DFT results

With r²SCAN, we obtain for amorphous TiB$_2$ with one Ti atom replaced by La (mean value over the sites sampled) (remark: not checked against measurements; a learned potential made the glass; some hops differ from the host atom's; sites were chosen for an easy hop of the host's atom) a binding energy to a neighboring Ti vacancy (positive = attractive) of 0.92 eV and an activation energy offset from titanium self-diffusion by vacancy hopping (migration energy difference minus vacancy binding energy) of -1.96 eV.
With r²SCAN, we obtain for Mn migration by the vacancy mechanism in rock-salt TiN [Fm-3m] (path: the lowest for long-range travel, on Ti's site, paired with a vacancy of Ti) (remark: a rival form or path lies close; not checked against measurements) a ΔP$_{min}$, lowest principal value of the transition-state elastic dipole tensor less the orientational average of the ground-state one (P > 0 for expansion) of 2.7 eV, a middle eigenvalue of ΔP = P$_{saddle}$ − ⟨P$_{ground}$ state⟩, with ⟨ ⟩ the average over orientations (positive for lattice expansion) of 9.8 eV and a highest principal value of the activation elastic dipole tensor (saddle point minus orientation-averaged ground state, positive for expansion) of 21.7 eV.
With HISS, we obtain for a V_O–NH complex near the m-HfO$_2$(001)/a-SiO$_2$ interface (distance from interface 1 into the amorphous SiO$_2$: 2.0 Å) (remark: one site in one model; the same calculation in HSE06 missed its lab check) a CTL (+3/+1) relative to the m-HfO$_2$ VBM of 2.30 eV and a CTL (+1/0) relative to the m-HfO$_2$ VBM of 2.65 eV.
Calculations on the reaction Al(Me-amd)(C2H5)2* → Al(Me-amd)(C2H5)* + C2H5* on Al-terminated NiAl(100) (Me-amd: N,N'-dimethylacetamidinate) with optB88-vdW//rev-vdW-DF2 (remark: the same calculation in rev-vdW-DF2 missed its lab check; a bond is so stretched that an adsorbate may be little more than its pieces) yield a transition-state energy relative to the adsorbed reactant of 0.53 eV.